{"formula": "Sr2CuGeSi2", "sg": "Fmmm", "case": "(111) slab", "xc": "DFT-PBEsol", "surface energy [J/m2]": 0.92}
{"formula": "MnP-type RhSb", "case": "(210) slab", "xc": "DFT-r2SCAN", "surface energy [J/m2]": 0.98}
{"formula": "Cu5Al6", "sg": "Immm", "xc": "DFT-r2SCAN", "spin polarisation of the current, negative for the minority spin [%]": 0.00, "lowest plasma frequency of any direction [eV]": 5.92, "highest plasma frequency of any direction [eV]": 6.11, "resistivity times mean free path [10⁻¹⁶ Ω m²]": 13.3, "resistivity times mean free path, along the best axis [10⁻¹⁶ Ω m²]": 12.3, "resistivity times mean free path, along the worst axis [10⁻¹⁶ Ω m²]": 14.0}
{"formula": "TaPtTe5", "sg": "Cmcm", "xc": "r2SCAN+rVV10", "shear modulus [GPa]": 19, "Young's modulus [GPa]": 49}
{"formula": "La6Ir3Sn", "sg": "P21/m", "xc": "r2SCAN+rVV10", "energy of formation [eV/atom]": -0.73}
{"formula": "Zn2Si2As3P", "sg": "C2", "xc": "HSE06+D3", "energy of formation [eV/atom]": -0.27}
{"formula": "Sc7Ir2S2", "sg": "Imm2", "case": "(010) slab", "xc": "r2SCAN+rVV10", "surface energy [J/m2]": 1.22}
{"formula": "alpha-Al2O3", "sg": "R-3c", "case": "neutral Al vacancy", "xc": "DFT-r2SCAN", "change of the net moment by a vacancy [μB]": 3}
{"formula": "SnSiO3", "sg": "R-3", "xc": "DFT-HSE06", "calculated least direct gap [eV]": 3.90}
{"formula": "MgCoGe2O6", "sg": "C2/c", "xc": "DFT-r2SCAN", "density [g/cm³]": 4.93, "energy above competing phases [meV/atom]": 19, "cohesive energy [eV/atom]": 5.03}
{"formula": "BiGaO3", "sg": "Pcca", "xc": "QSGW", "least direct gap by QSGW [eV]": 4.60}
{"formula": "Y12In11AlS36", "sg": "Pm", "xc": "HSE06+D3", "volume [Å³/atom]": 25.9}
{"formula": "Fe3NiSi", "sg": "C2/m", "xc": "DFT-r2SCAN", "calculated band gap [eV]": 0.00}
{"formula": "Co5Os11", "sg": "P4/mmm", "xc": "DFT-r2SCAN", "energy of formation [eV/atom]": 0.26}
{"formula": "BaIn2Se4", "sg": "P4/nbm", "xc": "r2SCAN+rVV10", "density [g/cm³]": 5.22, "cohesive energy [eV/atom]": 3.85}
{"formula": "CaPdSn2", "sg": "Cmcm", "xc": "DFT-r2SCAN", "volume [Å³/atom]": 23.2}